Within hybrid DFT (HSE06), neutral germanium on the tungsten site in cubic Ge1 W3 (space group Pm-3n, No. 223) (32-atom cell) is found to have a D(E) averaged from about 0.4 eV below to about 0.4 eV above E$_F$ of 0.391 states/eV per atom.
Within MGGAC, neutral rhodium on the bismuth site (site 3 of 4) in tetragonal Bi8 Rh3 Y4 (space group P-4m2, No. 115) (30-atom cell) is found to have a D(E) averaged from about 0.4 eV below to about 0.4 eV above E$_F$ of 0.690 states/eV per atom.
Within BEEF-vdW, Bi substituting for Sn (site 2 of 4) in Au6CuInSn8 (space group P-3m1) (1 in 24) (remark: doubtful) is found to have a D(E) averaged from about 0.4 eV below to about 0.4 eV above E$_F$ of 0.403 states/eV per atom.
Within optB88-vdW, tetragonal Hf2 N4 Nb1 Ti1 (space group I-4m2, No. 119) is found to have a D(E) averaged from about 0.4 eV below to about 0.4 eV above E$_F$ of 0.434 states/eV per atom.
A platinum-on-palladium substitution in tetragonal Ag1 Ca4 Pd1 (space group P4/mcc, No. 124) (1 in 4) was studied in r²SCAN+rVV10, where its D(E) averaged from about 0.4 eV below to about 0.4 eV above E$_F$ equals 0.625 states/eV per atom.
Within DFT (PBEsol), neutral carbon at an interstitial site in hexagonal Cr6 Ge6 Zr1 (space group P6/mmm, No. 191) (39-atom cell) is found to have a D(E) averaged from about 0.4 eV below to about 0.4 eV above E$_F$ of 0.833 states/eV per atom.
Within HISS, neutral carbon on the silicon site (site 1 of 2) in hexagonal C3 Mo1 Si2 (space group P6$_3$mc, No. 186) (48-atom cell) is found to have a D(E) averaged from about 0.4 eV below to about 0.4 eV above E$_F$ of 0.204 states/eV per atom.
A neutral La-on-Au antisite (5-fold site) in LaAu2Ge2 (space group P4/nmm) (30-atom cell) was studied in DFT (PBEsol), where its D(E) averaged from about 0.4 eV below to about 0.4 eV above E$_F$ equals 0.386 states/eV per atom.
Ti4InGeC2 (space group P-6m2) was studied in HISS, where its D(E) averaged from about 0.4 eV below to about 0.4 eV above E$_F$ equals 0.291 states/eV per atom.
A neutral sulfur monovacancy (site 4 of 4) in hexagonal Mo2 S8 W1 Zr1 (space group P-6m2, No. 187) (36-atom cell) was studied in rVV10, where its D(E) averaged from about 0.4 eV below to about 0.4 eV above E$_F$ equals 0.222 states/eV per atom.
Ca2AuNi3Ge4 (space group P-4m2) was studied in N12, where its D(E) averaged from about 0.4 eV below to about 0.4 eV above E$_F$ equals 0.520 states/eV per atom.
Within DFT (r2SCAN), a scandium-on-hafnium substitution (14-fold site) in trigonal Al2 Cu3 Hf2 Ni1 (space group P3m1, No. 156) (1 in 8) is found to have a D(E) averaged from about 0.4 eV below to about 0.4 eV above E$_F$ of 0.411 states/eV per atom.
Within hybrid DFT (HSE06), a lead-on-titanium substitution in rhombohedral Al1 C1 Ti3 (space group R-3m, No. 166) (1 in 21) is found to have a D(E) averaged from about 0.4 eV below to about 0.4 eV above E$_F$ of 0.491 states/eV per atom.
Within hybrid DFT (HSE06), a bromine-on-tellurium substitution in Th3P4-type La$_3$Te$_4$ (1 in 16) is found to have a D(E) averaged from about 0.4 eV below to about 0.4 eV above E$_F$ of 0.540 states/eV per atom.
Within r²SCAN+SOC, neutral nitrogen at an interstitial site in monoclinic In1 Pt3 (space group C2/m, No. 12) (32-atom cell) is found to have a D(E) averaged from about 0.4 eV below to about 0.4 eV above E$_F$ of 0.536 states/eV per atom.
Within DFT (PBEsol), an antimony-on-ruthenium substitution in orthorhombic ruthenium diboride (25% Sb) is found to have a D(E) averaged from about 0.4 eV below to about 0.4 eV above E$_F$ of 0.339 states/eV per atom.
Within r²SCAN+rVV10, orthorhombic Ni5 Se2 Sn1 (space group Fmmm, No. 69) is found to have a D(E) averaged from about 0.4 eV below to about 0.4 eV above E$_F$ of 0.581 states/eV per atom.
A platinum-on-germanium substitution in β-molybdenum digermanide (space group I4/mmm, No. 139) (1 in 18) was studied in hybrid DFT (HSE06), where its D(E) averaged from about 0.4 eV below to about 0.4 eV above E$_F$ equals 0.287 states/eV per atom.
A lead-on-platinum substitution in fluorite-type PtIn$_2$ (1 in 8) was studied in DFT (LDA), where its D(E) averaged from about 0.4 eV below to about 0.4 eV above E$_F$ equals 0.385 states/eV per atom.
Within DFT (PBEsol), neutral gallium on the chromium site in rhombohedral chromium gallium carbide (space group R-3m, No. 166) (28-atom cell) is found to have a D(E) averaged from about 0.4 eV below to about 0.4 eV above E$_F$ of 0.868 states/eV per atom, a spin polarization P close to the Fermi level of 2.06 %, a cell spin magnetic moment of 7.598 μ_B and a largest on-site spin moment of 0.831 μ_B.
An antimony-on-titanium substitution in orthorhombic N4 Ti2 Zr1 (space group Cmcm, No. 63) (12.5% Sb) was studied in DFT (r2SCAN), where its D(E) averaged from about 0.4 eV below to about 0.4 eV above E$_F$ equals 0.074 states/eV per atom.
A neutral lanthanum monovacancy in rhombohedral Al4 La1 Pd2 Rh1 (space group R-3m, No. 166) (32-atom cell) was studied in DFT (PBEsol), where its D(E) averaged from about 0.4 eV below to about 0.4 eV above E$_F$ equals 0.456 states/eV per atom.
Within hybrid DFT (HSE06), a neutral carbon monovacancy (next to 2 Hf and 4 Ti) in orthorhombic C2 Hf2 N3 Ti3 (space group Imm2, No. 44) (50-atom cell) is found to have a D(E) averaged from about 0.4 eV below to about 0.4 eV above E$_F$ of 0.268 states/eV per atom.
In substituting for Mo in SrMoF6 (space group R-3) (1 in 4) was studied in hybrid DFT (HSE06), where its D(E) averaged from about 0.4 eV below to about 0.4 eV above E$_F$ equals 0.134 states/eV per atom, its spin polarization P close to the Fermi level equals 100 %, its cell spin magnetic moment equals 5 μ_B and its largest on-site spin moment equals 1.051 μ_B.
Ca substituting for Sr in Sr2Mg4SnGe3 (space group C222) (1 in 6) was studied in DFT (r2SCAN) (remark: doubtful), where its D(E) averaged from about 0.4 eV below to about 0.4 eV above E$_F$ equals 0.175 states/eV per atom.
A neutral native oxygen interstitial in cubic Cu7 La1 O12 (space group Im-3, No. 204) (40-atom cell) was studied in HSE03, where its D(E) averaged from about 0.4 eV below to about 0.4 eV above E$_F$ equals 0.255 states/eV per atom.
Within r²SCAN+rVV10+SOC, tetragonal Au1 Hf2 Ta1 (space group P4/mmm, No. 123) is found to have a D(E) averaged from about 0.4 eV below to about 0.4 eV above E$_F$ of 0.824 states/eV per atom.
Neutral titanium on the gold site in cubic Au1 H3 Ti3 (space group Pm-3n, No. 223) (28-atom cell) was studied in r²SCAN+SOC, where its D(E) averaged from about 0.4 eV below to about 0.4 eV above E$_F$ equals 0.467 states/eV per atom.
Within hybrid DFT (HSE06), neutral silicon on the molybdenum site in orthorhombic Mo1 Si3 Ti4 (space group Cmmm, No. 65) (32-atom cell) is found to have a D(E) averaged from about 0.4 eV below to about 0.4 eV above E$_F$ of 0.527 states/eV per atom.
Within SCAN+rVV10, trigonal In1 Sr2 Zn6 (space group P-3m1, No. 164) is found to have a D(E) averaged from about 0.4 eV below to about 0.4 eV above E$_F$ of 0.410 states/eV per atom.
Within hybrid DFT (HSE06), a ruthenium-on-iron substitution in D019 Fe$_3$Ga (space group P6$_3$/mmc, No. 194) (1 in 18) is found to have a D(E) averaged from about 0.4 eV below to about 0.4 eV above E$_F$ of 0.379 states/eV per atom, a spin polarization P close to the Fermi level of -35.07 %, a cell spin magnetic moment of 46.71 μ_B and a largest on-site spin moment of 2.957 μ_B.
Within vdW-DF2, Al substituting for Ni in Co2NiAg (space group P4/mmm) (1 in 8) is found to have a D(E) averaged from about 0.4 eV below to about 0.4 eV above E$_F$ of 1.305 states/eV per atom, a spin polarization P close to the Fermi level of -72.03 %, a cell spin magnetic moment of 28.8 μ_B and a largest on-site spin moment of 1.686 μ_B.